Task: estimate the r2SCAN+rVV10 result for a slab model of the tetragonal HfO₂ (101) surface (P42/nmc, free-standing, 5 cation layers) (indexed on a 3.6 × 3.6 × 5.2 Å cell, with 1 × (O added as a peroxide) on each face per 45 Å² cell) (remark: not checked against measurements).
Answer: change from the bulk in the spacing between cation layers 1 and 2 (counted from the surface, mean of both faces) -1.8 % and change from the bulk in the spacing between cation layers 2 and 3 (counted from the surface, mean of both faces) -0.3 %

Q: What does r2SCAN+rVV10 give for a substrate-free ZrO₂ film 5 cation layers thick, cut parallel to the (110) plane of the monoclinic P21/c crystal (bare) (remark: this method missed its lab check)?
A: The change from the bulk in the spacing between cation layers 1 and 2 (counted from the face with the higher vacuum level) is -11.3 %, the change from the bulk in the spacing between cation layers 2 and 3 (counted from the face with the higher vacuum level) is 5.7 %, the change from the bulk in the spacing between cation layers 3 and 4 (counted from the face with the higher vacuum level) is 4.1 % and the change from the bulk in the spacing between cation layers 4 and 5 (counted from the face with the higher vacuum level) is -13.6 %.

Task: estimate the r2SCAN+rVV10 result for a substrate-free Hf₀.₅Zr₀.₅O₂ film 7 cation layers thick, cut parallel to the (110) plane of the monoclinic P21/c crystal (Hf and Zr in alternate planes, bare) (remark: this method missed its lab check).
Answer: change from the bulk in the spacing between cation layers 1 and 2 (counted from the face with the higher vacuum level) -12.8 %, change from the bulk in the spacing between cation layers 2 and 3 (counted from the face with the higher vacuum level) 9.5 %, change from the bulk in the spacing between cation layers 3 and 4 (counted from the face with the higher vacuum level) -1.5 %, change from the bulk in the spacing between cation layers 4 and 5 (counted from the face with the higher vacuum level) -1.8 %, change from the bulk in the spacing between cation layers 5 and 6 (counted from the face with the higher vacuum level) 6.1 % and change from the bulk in the spacing between cation layers 6 and 7 (counted from the face with the higher vacuum level) -15.2 %